First-principles data

Formula & Case & Functional & Remark & Lower limit of log10 r$_{uptake}$(Mo(110)) − log10 r$_{uptake}$(Al$_2$O$_3$) at 150 °C & Upper limit of the common logarithm of the uptake rate on Mo(110) divided by that on Al$_2$O$_3$, 150 °C \\
\hline
clean molybdenum (110) versus OH-terminated amorphous Al$_2$O$_3$ (7.2 OH/nm²) & initial uptake of GaCl3 after the inhibitor (dimethylamino)trimethylsilane (100 Pa; a full layer wherever it stays), precursor partial pressure 10 Pa & transition-state theory on optB88-vdW//r²SCAN+rVV10 (no better than guessing on published processes) & r2SCAN+rVV10 missed its lab check on sticking probabilities; first steps on ideal surfaces, not a film's selectivity; one patch of a glass that a learned potential made; the limits are for a further step that takes 1 s or no time; the slab has a lower form; this approach missed its lab check on selectivity; uptake on Mo(110) may be too high & 0.0 & 3.7 \\